Simulation summary

Crystal	Symmetry	Case	Functional	Remark	Net spin moment of the cell [μB]	Largest spin moment on one atom [μB]
ordered Ga0.25Al0.75N	No. 6	neutral native N interstitial (N_i), 32-site supercell	DFT-LDA	-	1	0.624
rhombohedral ZIS	No. 160	Sb atom occupying a S lattice site (Sb_S) (next to 3 In), dopant: Sb, 6.25%	r²SCAN+D4	doubtful: the moment doesn't fit the electron count, so bands are partly filled on this k-mesh	0.778	0.128
TiSi2O6	No. 5	vanadium atom occupying a Ti lattice site, sublattice concentration 1/4	GGA-PBEsol	-	1	0.884
AlGaO3	No. 161	neutral vacant Al site (Va_Al), 40-site supercell	DFT-LDA	-	3	0.452
ordered Hf0.5Zr0.5S1.5Se0.5	No. 156	As atom occupying a S lattice site (As_S) (site 1 of 3), sublattice concentration 1/12	GGA-PBE	doubtful	0.000	0.000
InGaSe2	R3m	Sb substituting for Se (next to 3 In), 12.5% Sb	PBE+D3(BJ)	doubtful	0.343	0.076
InAlO3	No. 155	Pb atom occupying an In lattice site (Pb_In), sublattice concentration 1/8	GGA-PBE	-	0.926	0.217
LaIn2N3	No. 164	neutral native N interstitial (N_i), 24-site supercell	DFT-LDA	doubtful: the moment doesn't fit the electron count, so bands are partly filled on this k-mesh	0.862	0.267
rock-salt scandium nitride	No. 225	C atom occupying a N lattice site (C_N), sublattice concentration 1/16	HSE	doubtful	0.250	0.087
MgZn2O3	No. 156	N atom occupying an O lattice site (N_O) (site 3 of 6), dopant: N, 5.56%	GGA-PBEsol	doubtful: the moment doesn't fit the electron count, so bands are partly filled on this k-mesh	0.837	0.283
GaAl2F9	No. 65	S atom occupying a F lattice site (S_F) (site 4 of 4), sublattice concentration 1/18	GGA-PBE	-	1	0.474
ScGa2Al3N6	No. 8	neutral vacant Al site (Va_Al) (site 1 of 3), 36-site supercell	GGA-PBEsol	-	3	0.518
GaAl2B2N5	No. 160	Si atom occupying a B lattice site (Si_B) (site 2 of 2), dopant: Si, 25%	GGA-PBE	doubtful	0.312	0.088
GeSn5N8	F-43m	Sb substituting for Sn (4-fold site), 20% Sb	GGA-PBEsol	doubtful	0.152	0.022
Li5SbO5	No. 12	neutral vacant Li site (Va_Li) (site 2 of 3), 33-site supercell	GGA-PBEsol	-	1	0.123
GeSi2N4	Cc	C substituting for N (site 4 of 4), 1 in 16	GGA-PBE	-	1	0.340
MgCd4ZnS6	No. 156	Ag atom occupying a Cd lattice site (Ag_Cd) (site 3 of 4), sublattice concentration 1/16	r²SCAN	doubtful: the moment doesn't fit the electron count, so bands are partly filled on this k-mesh	0.791	0.164
ordered Sc0.25In0.375Al0.375N	No. 35	neutral vacant Al site (Va_Al) (site 2 of 2), 32-site supercell	rSCAN	-	2.999	0.529
RbBr	P4/mmm	neutral Br interstitial, under +1% of biaxial strain in the (001) plane, 32-atom cell	GGA-PBE	-	1	0.413
LiNbO3-type lithium tantalate	-	neutral antisite Li on the Ta sublattice (Li_Ta), 40-site supercell	GGA-PBEsol	-	0.032	0.002
ordered CdI1.5Cl0.5	No. 166	neutral vacant Cd site (Va_Cd) (next to 2 Cl and 4 I), 24-site supercell	r²SCAN+D3(BJ)	-	1.998	0.307
Li3Bi	P63/mmc	Se substituting for Bi, 1 in 6	DFT-LDA	doubtful: the moment doesn't fit the electron count, so bands are partly filled on this k-mesh	0.777	0.012
ordered Mg0.75Cd0.125Zn0.125O	No. 10	neutral interstitial H (H_i), 32-site supercell	WC	doubtful	0.119	0.028
α-Ga4GeO8	-	neutral vacant Ga site (Va_Ga) (6-fold site), 26-site supercell	GGA-PBEsol	-	3	0.661